Computed values

| compound | symmetry | case | method | result |
|---|---|---|---|---|
| monoclinic Ca3ZnCoO6 | C2/c | neutral missing O atom, site 8f at 0.13 0.09 0.92, O-rich | r2SCAN+U | energy of formation 2.0 eV |
| tetragonal Ti15TaO32 | P-4m2 | (001) facet, 4 O termination above 4 Ti, 4 O, 4 O, 4 Ti, 4 O, 4 O and Ti3Ta | r2SCAN+U | work function 3.9 eV |